Simulation summary

1. UHf3C4 (Cmmm): GGA-PBEsol ρ_calc 13.21 g/cm3, decomposition energy ΔE_d (compound minus competing phases) 23 meV/atom, N(E_F) 0.60 per eV per atom
2. AgCuAl2Te4 (I-4): r²SCAN+rVV10 ρ_calc 5.34 g/cm3, decomposition energy ΔE_d (compound minus competing phases) 7 meV/atom, cohesive energy of the solid 3.49 eV/atom
3. Ta6V13WS38 (P-3): r²SCAN ρ_calc 4.69 g/cm3, decomposition energy ΔE_d (compound minus competing phases) 30 meV/atom, cohesive energy of the solid 5.05 eV/atom, N(E_F) 0.24 per eV per atom
4. aluminum difluoride (AlF2) (Imma): r²SCAN ρ_calc 2.63 g/cm3, decomposition energy ΔE_d (compound minus competing phases) 190 meV/atom, cohesive energy of the solid 5.03 eV/atom
5. BaSiP2 (I-42d): r²SCAN+rVV10 ρ_calc 3.87 g/cm3, decomposition energy ΔE_d (compound minus competing phases) 38 meV/atom, cohesive energy of the solid 4.39 eV/atom
6. Ho8Mg5Ni6 (P4/mbm): r²SCAN ρ_calc 7.12 g/cm3, decomposition energy ΔE_d (compound minus competing phases) 57 meV/atom, N(E_F) 0.69 per eV per atom
7. Cr3Nb9S16 (P-3m1): r²SCAN ρ_calc 5.07 g/cm3, decomposition energy ΔE_d (compound minus competing phases) 31 meV/atom, cohesive energy of the solid 5.36 eV/atom, N(E_F) 0.24 per eV per atom
8. La2Pd2Bi (P4/mbm): r²SCAN ρ_calc 9.11 g/cm3, decomposition energy ΔE_d (compound minus competing phases) 71 meV/atom, cohesive energy of the solid 4.64 eV/atom, N(E_F) 0.71 per eV per atom